Simulation summary

When Ni(CH3N(CH3)CH2C(CH3)O) adsorbate on NiSi2(111) with Si termination is calculated with optB88-vdW//rev-vdW-DF2 (remark: the same calculation in rev-vdW-DF2 missed its lab check), the energy of formation from Ni(s), CH4(g), H2O(g), NH3(g) and H2(g) is 2.98 eV.
We ran HISS on oxygen interstitial (O_i) in a-In-Ga-Zn-O with In:Ga:Zn = 1:2:1 (at a site where it rests at charge 0 as a peroxide ion, with O bonded to Ga at 1.89 Å, Zn at 2.09 Å, and O bonded to Zn at 2.03 Å, In at 2.16 Å, Fermi level at the conduction band minimum, against ½O2) (remark: a learned potential made the glass; not checked against measurements, and a related check on crystals missed; a single hole may be bound too weakly; one site in one model; a lower form of another sort isn't counted) and found that its formation energy in charge state -1 is 0.24 eV.
We ran HISS on H_i defect in amorphous In-Ga oxide, cation ratio In:Ga = 2:1 (site mean, EF set to the CBM, μ = ½E(H2)) (remark: a learned potential made the glass; not checked against measurements; some of its traps are shallow in r2SCAN, and may ionise in a larger cell) and found that its formation energy in charge state -1 is 0.63 eV.
We ran hybrid DFT (HSE06) on O_i in the interfacial region of SiO2 on Si(110) (7.9 Å into the Si from interface 1, bonded to 2 Si at charge 0, Fermi level at the VBM of Si, against O2 molecules) (remark: one site in one model; not checked against measurements) and found that its defect formation energy in charge state 0 is -2.59 eV.
We ran DFT (r2SCAN) on fluorine incorporated in place of oxygen in the amorphous In2O3 network (O site initially coordinated by four In (2.13, 2.14, 2.31, 2.34 Å), Fermi level at the CBM, chemical potentials from ½F2 and ½O2) (remark: a learned potential made the glass; not checked against measurements; one site in one model; the ion has left its site, so it's more like an interstitial near a neutral vacancy; in a larger cell the conduction band may take its electrons) and found that its formation energy in charge state -1 is -0.04 eV.
We ran HISS on O_i defect in amorphous In-Zn oxide, cation ratio In:Zn = 5:1 (EF = Ec, μ = ½E(O2), O_a–O_b peroxo species when q = 0, r(O_a–In) = 2.16, 2.24 Å, r(O_b–In) = 2.16, 2.28 Å) (remark: a learned potential made the glass; not checked against measurements, and a related check on crystals missed; one site in one model; includes a lasting rearrangement of the glass) and found that its formation energy in charge state -2 is -1.01 eV.
When near-interface V_O, monoclinic HfO2(001) on amorphous SiO2 (0.2 Å into the monoclinic HfO2 from interface 1, at a site bonded to 2 Hf + 1 Si, Fermi level at the VBM of monoclinic HfO2, against O2 molecules) is calculated with DFT (r2SCAN) (remark: one site in one model; not checked against measurements), the defect formation energy in charge state +1 is 3.82 eV, the defect formation energy in charge state 0 is 5.79 eV and the defect formation energy in charge state -1 is 10.26 eV.
We ran DFT (r2SCAN) on interstitial H near the interface of Si4O5N2 on Si(001) (0.5 Å into the amorphous Si4O5N2 from interface 1, bonded to 1 Si at charge +1, bonded to 1 Si at charge -1, Fermi level at the VBM of Si, against H2 molecules) (remark: one site in one model; includes a wider rearrangement of the stack; not checked against measurements) and found that its defect formation energy in charge state +1 is 0.13 eV.
We ran hybrid DFT (HSE06) on interstitial H near the interface of Si3N4 on Si(001) (2.1 Å into the Si from interface 1, bonded to 1 Si at charge +1, bonded to 1 Si at charge -1, Fermi level at the VBM of Si, against H2 molecules) (remark: one site in one model; not checked against measurements) and found that its defect formation energy in charge state 0 is 0.71 eV and its defect formation energy in charge state -1 is 2.02 eV.
When TaCl adsorbed on Al-terminated Al3Ta(110) is calculated with rev-vdW-DF2 (remark: this method missed its lab check), the formation energy, ΔE_form, using solid Ta, HCl gas and H2 gas as references is -0.19 eV.
When SiH3/Ru(10-15) is calculated with optB88-vdW//rev-vdW-DF2 (remark: the same calculation in rev-vdW-DF2 missed its lab check; some starts fell apart, so it may be short-lived), the reaction energy of formation from gaseous SiH4 and gaseous H2 is -2.26 eV.
When fluorine incorporated in place of oxygen in the amorphous InGaZnO4 network (O site originally coordinated by Ga (1.86 Å), Zn (1.97 Å) and In (2.21 Å), EF at the CBM, referenced to ½F2 and ½O2) is calculated with DFT (r2SCAN) (remark: a learned potential made the glass; not checked against measurements; one site in one model), the formation energy in charge state +1 is -0.83 eV.
We ran DFT (r2SCAN) on F_i defect in amorphous In-Ga oxide, cation ratio In:Ga = 1:2 (site mean, EF set to the CBM, μ = ½E(F2)) (remark: a learned potential made the glass; not checked against measurements) and found that its formation energy in charge state -1 is -3.23 eV.
We ran rev-vdW-DF2 on Co(iPr-amd) adsorbed on Si-terminated CoSi2(111) (iPr-amd: N,N'-diisopropylacetamidinate) (remark: this method missed its lab check) and found that its E_f (vs. Co(s), CH4(g), NH3(g), H2(g)) is 4.68 eV.
We ran optB88-vdW//rev-vdW-DF2 on Pt(CH2CHCH2)/Pt(111) (remark: the same calculation in rev-vdW-DF2 missed its lab check) and found that its formation energy, ΔE_form, using solid Pt, CH4 gas and H2 gas as references is 2.40 eV.
When cyclo[C(CHCH2)CHCHCHCH]* on Ir(211) is calculated with optB88-vdW//rev-vdW-DF2 (remark: the same calculation in rev-vdW-DF2 missed its lab check), the reaction energy of formation from gaseous CH4 and gaseous H2 is 4.67 eV.
When Mo(EtCp) adsorbed on Mo(110) is calculated with r²SCAN+rVV10//rev-vdW-DF2 (remark: the same calculation in rev-vdW-DF2 missed its lab check), the formation energy, ΔE_form, using solid Mo, CH4 gas and H2 gas as references is 6.36 eV.
When CH3CH(CH3)NCH on the Ni/Si-terminated (111) surface of NiSi is calculated with RPBE//rev-vdW-DF2 (remark: the same calculation in rev-vdW-DF2 missed its lab check), the formation energy referenced to gas-phase CH4, NH3 and H2 is 4.02 eV.
When the O-site N dopant in amorphous InGaZnO (In/Ga/Zn = 4/1/1) (oxygen position formerly bound to zinc (2.02 Å) and indium (2.16, 2.16, 2.39 Å), electron chemical potential at the CBM, atomic references ½N2 and ½O2) is calculated with DFT (r2SCAN) (remark: a learned potential made the glass; not checked against measurements, and a related check on crystals missed; a single hole may be bound too weakly; one site in one model), the formation energy in charge state 0 is 4.65 eV.
When W(C2H5)Cl5 adsorbed on W(110) is calculated with rev-vdW-DF2 (remark: this method missed its lab check; some starts fell apart, so it may be short-lived), the E_f (vs. W(s), CH4(g), HCl(g), H2(g)) is -2.36 eV.
We ran RPBE//rev-vdW-DF2 on CH3CH(CH2)CH3 on the Al/Rh-terminated (110) surface of RhAl (remark: the same calculation in rev-vdW-DF2 missed its lab check) and found that its reaction energy of formation from gaseous CH4 and gaseous H2 is 3.58 eV.
We ran DFT (r2SCAN) on the O-site N dopant in amorphous InGaZnO (In/Ga/Zn = 1/4/1) (site mean, EF set to the CBM, μ values = ½E(N2) and ½E(O2)) (remark: a learned potential made the glass; not checked against measurements, and a related check on crystals missed) and found that its formation energy in charge state +1 is 5.59 eV and its formation energy in charge state -1 is 3.83 eV.
We ran optB88-vdW//rev-vdW-DF2 on SiHCl2 adsorbed on Si-terminated tetragonal MoSi2(112) precovered with 12.1 O per nm² (1.24 nm² cell) (remark: the same calculation in rev-vdW-DF2 missed its lab check on clean surfaces; the surface itself rearranges; the layer has a lower arrangement that the search missed; may include a further rebuilding of the surface) and found that its formation energy referenced to gas-phase HCl, SiH4 and H2 is -2.09 eV.
When an O vacancy near the interface of amorphous HfO2 on amorphous In3GaZn2O8 (0.4 Å into the amorphous HfO2 from interface 1, at a site bonded to 2 Hf + 1 In + 1 Zn, Fermi level at the VBM of amorphous In3GaZn2O8, against O2 molecules) is calculated with HISS (remark: one site in one model; not checked against measurements), the defect formation energy in charge state +1 is 2.08 eV and the defect formation energy in charge state 0 is 4.26 eV.
When the adsorbate cyclo[C(CH2CH3)CH2CH2CH2CH2] on an IrAl(110) slab with Al and Ir both in the terminating layer is calculated with optB88-vdW//rev-vdW-DF2 (remark: the same calculation in rev-vdW-DF2 missed its lab check), the reaction energy of formation from gaseous CH4 and gaseous H2 is 4.81 eV.
When TiI2 on the N/Ti-terminated (100) surface of TiN is calculated with rev-vdW-DF2 (remark: this method missed its lab check), the formation energy, ΔE_form, using solid Ti, HI gas and H2 gas as references is -3.66 eV.
When N on O's site in amorphous In-Ga oxide (In:Ga = 1:1) (at an O site originally bonded to Ga at 1.84 Å, Ga at 1.86 Å, In at 2.08 Å, Fermi level at the conduction band minimum, against ½N2 and ½O2) is calculated with DFT (r2SCAN) (remark: a learned potential made the glass; not checked against measurements, and a related check on crystals missed; one site in one model), the formation energy in charge state +1 is 4.92 eV and the formation energy in charge state -1 is 4.38 eV.
When the peroxide state of self-trapped holes (charge +2) in amorphous In-Zn oxide with cation ratio In:Zn = 1:2 (on atoms within a few Å of an O site at the top of the valence band, originally bonded to Zn at 1.89 Å, Zn at 2.00 Å, In at 2.17 Å, In at 2.51 Å, Fermi level at the conduction band minimum, against the perfect film) is calculated with DFT (r2SCAN) (remark: a learned potential made the glass; not checked against measurements, and a related check on crystals missed; one site in one model; includes a lasting rearrangement of the glass; the holes would rather be in the valence band), the formation energy in charge state +2 is 2.41 eV.
When atomic H adsorbed on Al/Ni-terminated NiAl(110) precovered with 3.7 (Cp) per nm² (periodic surface cell of 1.64 square nanometres) is calculated with optB88-vdW//rev-vdW-DF2 (remark: the same calculation in rev-vdW-DF2 missed its lab check on clean surfaces), the ΔEf (vs. H2(g)) is -0.22 eV.
When an O vacancy near the interface of amorphous HfO2 on amorphous InGa3Zn2O8 (0.1 Å into the amorphous HfO2 from interface 2, at a site bonded to 2 Hf + 1 In + 1 Zn, Fermi level at the VBM of amorphous InGa3Zn2O8, against O2 molecules) is calculated with HISS (remark: one site in one model; not converged with the cell's size; not checked against measurements), the defect formation energy in charge state +1 is 0.93 eV.
We ran optB88-vdW//rev-vdW-DF2 on NH2 adsorbed on Rh(111) precovered with 7.0 Cl per nm² (1.01 nm² cell) (remark: the same calculation in rev-vdW-DF2 missed its lab check on clean surfaces) and found that its reaction energy of formation from gaseous NH3 and gaseous H2 is 0.05 eV and its ΔΔE_ads vs. clean surface (positive = weaker binding) is 0.53 eV.
We ran optB88-vdW//rev-vdW-DF2 on CHCC adsorbed on θ-CuAl2(001) with Al termination (remark: the same calculation in rev-vdW-DF2 missed its lab check; the surface itself rearranges) and found that its reaction energy of formation from gaseous CH4 and gaseous H2 is 4.25 eV.